According to rev-vdW-DF2, CH3O adsorbed on N-terminated ε-TaN(10-11) has a nearest-neighbour O_ads–Ta_surf distance of 2.08 Å, a r(C–H) within the adsorbate of 1.10 Å and a r(C–O) within the adsorbate of 1.44 Å.

According to r2SCAN+rVV10, HCOOH adsorbed on bare Ta(110) (coverage 0.81 per nm², intact) has a shortest interfacial O-Ta bond, adsorbate O to substrate Ta of 2.13 Å, a shortest interfacial C-Ta bond, adsorbate C to substrate Ta of 2.23 Å, a largest change in C-O bond length on adsorption of 0.216 Å, a largest change in C-H bond length on adsorption of -0.007 Å and a largest change in O-H bond length on adsorption of -0.001 Å.